Calculated properties

Formula	Space group	System	Functional	Remark	Result	observed
orthorhombic Ag3Pd2Nd	Imm2, orthorhombic	-	Meep, on r²SCAN	-	wire grid's extinction ratio at 365 nm 20.7 dB; wire grid's transmittance at 365 nm 64 %	-
orthorhombic NaGaO2 (sodium gallate)	Pna2_1, orthorhombic	-	r2SCAN	-	magnetic moment 0.0 μB per atom	-
V2NiGa	Immm	-	r2SCAN	-	volume 13 Å³ per atom	-
orthorhombic TiBaOF4	Pbcm, orthorhombic	-	HSE06	-	magnetic moment 0.0 μB per atom	-
V4CrOs	Cmmm	-	r2SCAN	-	density 9.53 g/cm³; energy above competing phases 29 meV/atom; cohesive energy 5.32 eV/atom; states at Fermi level 0.46 per eV per atom	-
hafnium lead carbide MAX phase	-	-	r2SCAN	-	magnetic moment 0.0 μB per atom	-
K6PbSe4	P63mc	-	r²SCAN+rVV10	-	shear modulus 5 GPa; Young's modulus 12 GPa	-
hexagonal Sn3Ba2O8	P6_3mc, hexagonal	-	r2SCAN	-	density 5.75 g/cm³; energy above competing phases 164 meV/atom; cohesive energy 4.98 eV/atom	-
cubic Zn2PdMg	Fm-3m, cubic	-	r²SCAN+rVV10, from the Fermi surface	-	mean plasma frequency 8.59 eV	-
epsilon-indium monoselenide	-	-	Boltzmann equation in r²SCAN+rVV10	-	share of the lattice thermal conductivity that is tunnelling between modes at 300 K by the Boltzmann equation in r2SCAN 0.50 %; ratio of the best direction's lattice thermal conductivity to the worst's at 300 K by the Boltzmann equation in r2SCAN 7.82; lattice thermal conductivity in its worst direction at 300 K by the Boltzmann equation in r2SCAN 1.47 W/(m K); mean width of the phonons, as a share of their frequency, at 300 K by the Boltzmann equation in r2SCAN 0.90 %; mean lattice thermal conductivity at 300 K by the Boltzmann equation in r2SCAN 8.14 W/(m K)	InSe (γ, R3m): thermal conductivity = 1.74 W/(m K) (along c)
monoclinic HgTeSe2	C2/m, monoclinic	-	r²SCAN's bands fitted to HSE06's (with spin-orbit coupling)	-	band gap of the bands used, in HSE06 with spin-orbit coupling 0.97 eV	-
wurtzite ZnS	P63mc	(10-10) surface	r2SCAN	-	surface energy 0.5 J/m²	-
monoclinic Mg2Si2As3P	C2, monoclinic	-	Boltzmann equation in r²SCAN	-	share of the lattice thermal conductivity that is tunnelling between modes at 300 K by the Boltzmann equation in r2SCAN 0.32 %; ratio of the best direction's lattice thermal conductivity to the worst's at 300 K by the Boltzmann equation in r2SCAN 1.07; lattice thermal conductivity in its worst direction at 300 K by the Boltzmann equation in r2SCAN 17.03 W/(m K); mean width of the phonons, as a share of their frequency, at 300 K by the Boltzmann equation in r2SCAN 0.64 %; mean lattice thermal conductivity in r2SCAN at 300 K 17.66 W/(m K)	-
orthorhombic HgGeS	Pmmn, orthorhombic	-	r²SCAN+rVV10, from the Fermi surface	-	mean plasma frequency 1.14 eV	-
scheelite-type calcium molybdate	-	-	r2SCAN	-	lattice thermal conductivity in its best direction at 300 K by the Boltzmann equation in r2SCAN 3.58 W/(m K)	-
monoclinic MnCa2SbO6	P2_1/m, monoclinic	-	Boltzmann equation in r²SCAN+U	-	share of the lattice thermal conductivity that is tunnelling between modes at 300 K by the Boltzmann equation in r2SCAN+U 12.20 %; mean width of the phonons, as a share of their frequency, at 300 K by the Boltzmann equation in r2SCAN+U 2.18 %	-
LuRhO3	Pnma	-	r2SCAN	-	density 9.73 g/cm³; energy above competing phases -34 meV/atom; cohesive energy 6.03 eV/atom	-
hexagonal Ga3Pd2Pr	P6/mmm, hexagonal	-	r²SCAN, with independent particles	-	film's extinction coefficient k at 365 nm 2.31; film's refractive index n at 365 nm 2.28	-
tetragonal GaMg2AgTe4	I-42m, tetragonal	-	HSE06	-	least vertical distance from the electrons' band to the next, near its edge, in HSE06, up to 5 eV 0.82 eV	-
orthorhombic vanadium(III) phosphate	Cmcm, orthorhombic	-	Boltzmann equation in the hybrid HSE06	without scattering by spins	ratio of the best direction's lattice thermal conductivity to the worst's at 300 K by the Boltzmann equation in HSE06 1.34; lattice thermal conductivity in its worst direction at 300 K by the Boltzmann equation in HSE06 18.94 W/(m K); mean lattice thermal conductivity at 300 K by the Boltzmann equation in HSE06 21.28 W/(m K); mean lattice thermal conductivity in HSE06 at 300 K in grains of 50 nm 10.2 W/(m K)	-
cubic Cd2Sb2O7 (cadmium pyroantimonate)	Fd-3m, cubic	-	HSE06	-	calculated band gap 2.3 eV	-
VMo2O6	P42/mnm	-	r²SCAN+rVV10	-	largest atomic moment 1.12 μB; magnetisation 0.00 T; size of the spin polarisation at Fermi level 0.00 %; lead of parallel spins over the best other order -20 meV per magnetic atom	-
monoclinic Al2Ag2Te3Se	C2, monoclinic	start: HSE06	G₀W₀@HSE06 (with r²SCAN's spin-orbit coupling added)	-	least direct gap by G0W0 from HSE06 with spin-orbit coupling 2.36 eV; excess of the least direct gap over the band gap by G0W0 from HSE06 with spin-orbit coupling 0.00 eV	-
orthorhombic P4S3 (phosphorus sesquisulfide)	Pnma, orthorhombic	-	HSE06+D3	-	magnetic moment 0.0 μB per atom	-